Computed values

Within PBEsol, WIr7 (Fm-3m) is found to have a ΔH_f of -0.1 eV/atom. Within PET-OMAD-S+D3(BJ) (machine-learned potential), Au2CdSiSe2Te2 (#5) is found to have a ΔH_f of 0.0 eV/atom. Within HSE06, MgZnSeTe (#9) is found to have a ΔH_f of -1.0 eV/atom. Within r2SCAN, Ge2BiSbTe5 (#8) is found to have a ΔH_f of -0.1 eV/atom. Within PBEsol, Fr2Ag2TiTe4 (C222) is found to have a ΔH_f of -0.7 eV/atom. Within PBEsol, zinc-blende SrO (F-43m) is found to have a ΔH_f of -2.6 eV/atom. Measurements on SrO (Fm-3m) find a formation enthalpy of -592 kJ/mol (298 K). Within r2SCAN, the vanadium tin oxide VSnO2 (#166) is found to have a ΔH_f of -1.9 eV/atom. Ti2CuAl3 intermetallic (#65) was studied in HSE06, where its ΔH_f equals -0.4 eV/atom. Within WC, the lanthanum tantalum vanadium oxide La2TaVO8 (#119) (remark: doubtful: it includes the strain energy of another functional's geometry) is found to have a ΔH_f of -3.1 eV/atom. Within r2SCAN+D4, the bismuth aluminum oxide BiAlO3 (#8) is found to have a ΔH_f of -2.3 eV/atom. Within MACE-MPA-0 (machine-learned potential), Na2SrGeCl6 (#146) is found to have a ΔH_f of -1.8 eV/atom. MgScZnPt intermetallic (#99) was studied in r2SCAN, where its ΔH_f equals -0.7 eV/atom. Within LDA, the calcium tungsten fluoride CaWF6 (#225) is found to have a ΔH_f of -3.2 eV/atom. In4TeSeS2 (#160) was studied in PBEsol+D3(BJ) (remark: doubtful: it includes the strain energy of another functional's geometry), where its ΔH_f equals -0.4 eV/atom. Within AM05, SrSbAsO6 (P312) is found to have a ΔH_f of -1.8 eV/atom. Within r2SCAN, the zinc platinum oxide ZnPtO3 (#161) is found to have a ΔH_f of -1.0 eV/atom.